Computed values

crystal; space group; system; theory; remark; result
PbTiO₄; P2₁/c, monoclinic; (101̄) slab; r2SCAN+rVV10; about 1.2 eV more on a face of like energy; "semilocal electron affinity 6.12 eV; semilocal ionisation energy 7.50 eV"
USc6C6; P1; -; r²SCAN; -; magnetic moment 0.00 μB per atom